Computed values

When a lone H adatom on bare wurtzite ZnO(10-10) is calculated with DFT (PBEsol) (remark: the same calculation in r2SCAN+rVV10 missed its lab check on barriers), the lowest hopping diffusion barrier is 0.981 eV and the second-lowest directional hopping barrier for surface diffusion is 1.996 eV. We ran DFT (r2SCAN) on an O atom (bonded to 3 In and 1 Ga; to 1 In and 2 Ga without the defect; 3.60 Å from the defect) at interstitial H (charge -1; as a hydroxyl; nearest metals Ga at 2.5 Å, In at 2.5 Å, In at 2.7 Å, In at 2.7 Å and In at 2.8 Å) in amorphous In-Ga oxide (In:Ga = 1:1) (remark: not checked against measurements; a learned potential made the glass; it may ionize in a larger cell; metals trap two of the electrons, and in HSE06 such forms are almost never as stable as charge +1; includes a lasting rearrangement of the glass; without the cell's charged background, about 0.2 eV higher per unit of positive charge; with the core hole its sign may differ) and found that its ΔEB(O 1s, initial state) with respect to the pristine-film O average is 0.20 eV and its initial-state contribution to the O 1s binding energy shift, referenced to the same atom with no defect present is 0.67 eV. We ran r2SCAN+rVV10 on the band of the antisymmetric deformation of CH3 bonded to N (mixed with the umbrella of CH3 bonded to N; the lower in wavenumber of 2 such; one mode per cell) at the reacting site after the step Hf(NMe2)4 → Hf(NMe2)3* + NMe2* on pristine Ir(111) slab (1.0 nm² cell) (remark: the product may have lower forms) and found that its contribution of the assigned motion to the band is 67 %. We ran optB86b-vdW on r2SCAN geometries on Be solute in hexagonal hafnium (#194) (remark: the same calculation in r2SCAN missed its lab check) and found that its equilibrium interstitial diffusion activation energy Q, measured from its lowest-energy site is 1.80 eV.